DFT results

clean m-ZrO2(-111), surface Zr atom (bonded to 6 O, and to Cl of the adsorbate; 1.4 Å below the adsorbate-free surface's top heavy atom; one of 3 alike) beside intact adsorbed Si2Cl6, θ = 0.75 nm⁻²
functional: HSE06 ΔSCF on r2SCAN+rVV10 geometries
remark: its lab check passed, but had no case like this; its calibration, in a metal, may not carry over; at best metastable, as a reacted form is lower; less sure for a transition metal in a compound
core-level Zr 3d5/2 binding energy (from the vacuum level of the adsorbate-free surface, calibrated to one measured line): 186.85 eV